Calculated properties

rev-vdW-DF2 predicts that an ordered monolayer of the thiol C12H26S (R-SH → RS* + H*, R = dodecyl, H* on a surface anion) on bare rutile TiO2(110) (molecules packed at 5.23 per nm², 2 to a cell) (remark: not checked against measurements; sensitive to the slab's thickness; not every molecule is bonded to the surface; protons moved, so the layer isn't quite the equation's product) has a monolayer formation energy per molecule from the uncoated substrate and the vapor (negative values favorable) of -1.55 eV and a SAM formation energy per area vs the unfunctionalized surface and gas-phase precursor (favorable when negative) of -8.1 eV/nm². optB88-vdW on rev-vdW-DF2 geometries gives an ordered monolayer of the carboxylic acid C13H10O2 (R-COOH → RCOO* + H*, R = biphenyl-4-yl, H* on a surface anion) on bare (-111)-oriented monoclinic HfO2 surface (molecules packed at 2.29 per nm², 1 to a cell) (remark: not checked against measurements) a monolayer formation energy per molecule from the uncoated substrate and the vapor (negative values favorable) of -3.41 eV. r2SCAN+rVV10 on rev-vdW-DF2 geometries gives an ordered monolayer of the amine C8H19N (R-NH2 → RNH2*, R = octyl) on bare Cu(111) (4.55 molecules per nm², 1 per cell) (remark: not checked against measurements) a monolayer formation energy per molecule from the uncoated substrate and the vapor (negative values favorable) of -1.30 eV and a work function of the surface without the monolayer of 4.96 eV. BEEF-vdW on rev-vdW-DF2 geometries gives an ordered monolayer of the amine C8H19N (R-NH2 → RNH2*, R = octyl) on bare (110)-oriented tungsten surface (molecules packed at 4.72 per nm², 1 to a cell) (remark: not checked against measurements) a monolayer formation energy per molecule from the uncoated substrate and the vapor (negative values favorable) of -1.29 eV and a work function of the surface without the monolayer of 5.07 eV. BEEF-vdW on rev-vdW-DF2 geometries predicts that an ordered monolayer of the aminosilane C10H12F5NSi (O-H* + R-SiMe2(NMe2) → O-SiMe2R* + HNMe2, R = pentafluorophenyl) on α-cristobalite SiO2(101) with 4.9 single silanols per nm² (2.45 molecules per nm², 2 per cell) (remark: not checked against measurements) has a monolayer formation energy per molecule from the uncoated substrate and the vapor (negative values favorable) of -0.96 eV. r2SCAN+rVV10 on rev-vdW-DF2 geometries predicts that an ordered monolayer of the phosphonic acid C6H6F9O3P (R-PO(OH)2 → RPO3H* + ½ H2, R = 1H,1H,2H,2H-perfluorohexyl) on bare Mo(110) (2.38 molecules per nm², 1 per cell) (remark: not checked against measurements) has a monolayer formation energy per molecule from the uncoated substrate and the vapor (negative values favorable) of -3.41 eV and a work function of the surface without the monolayer of 4.76 eV. r2SCAN+rVV10 on rev-vdW-DF2 geometries gives an ordered monolayer of the alkyne C8H6 (R-C≡CH → RCC* + ½ H2, R = phenyl) on bare (0001)-oriented ruthenium surface (molecules packed at 3.97 per nm², 2 to a cell) (remark: not checked against measurements) a monolayer formation energy per molecule from the uncoated substrate and the vapor (negative values favorable) of -3.12 eV and a work function of the surface without the monolayer of 5.17 eV. BEEF-vdW on rev-vdW-DF2 geometries gives an ordered monolayer of the sulfonic acid C8H18O3S (R-SO3H → RSO3* + H*, R = octyl, H* on a surface anion) on bare (0001)-oriented α-Al2O3 substrate (molecules packed at 3.41 per nm², 2 to a cell) (remark: not checked against measurements) a monolayer formation energy per molecule from the uncoated substrate and the vapor (negative values favorable) of -3.17 eV.